Calculated properties

Crystal & Space group & System & Theory & Deformation potential constant E$_{1}$ for electrons [eV] \\
\hline
monoclinic AuAgGeSe$_{3}$ & No. 9 & temperature: 600, bands: hse06, carriers: electrons, doping: 19 & strained cells' levels (r2SCAN, without spin-orbit coupling) & 2.5 \\